* NiMnAs [F-43m]: r2SCAN meta-GGA volume 14.7 Å³ per atom
* MnLaSbO [P4/nmm]: r²SCAN+rVV10 formation energy -2.04 eV per atom